Calculated properties

r²SCAN+rVV10 predicts that a sheet of ZrTiP2Cl2 (space group Pm) (3 layers) (remark: doubtful) has an electron affinity of 5.9 eV.
DFT-PBEsol gives the (10-10) surface of Sc2InAl3N6 (space group P31m) (14.8 Å film) an electron affinity of 2.2 eV.
DFT (LDA) gives the (0 0 1) Ag4WO4 surface (space group I4/mmm) (7.3-Å-thick slab) an electron affinity of 5.3 eV.
DFT (LDA) gives the (0 0 1) trirutile-type magnesium tantalate surface (4.6-Å-thick slab) an electron affinity of 6.2 eV.
hybrid DFT (HSE06) gives the (1 0 0) HfZrSe4 surface (space group I-4m2) (5.3-Å-thick slab) an electron affinity of 4.8 eV.
HSE06@PBE gives a sheet of MoSeS (space group C2/m) (1 layer) an electron affinity of 3.6 eV.
DFT-PBE predicts that the (11-20) surface plane of ZnGeN2 (zinc germanium nitride) (space group R3m) (9.7-Å-thick slab) has an electron affinity of 5.1 eV.
optB88-vdW gives the (1 0 0) PbCd4Se5 surface (space group Imm2) (8.9-Å-thick slab) an electron affinity of 4.1 eV.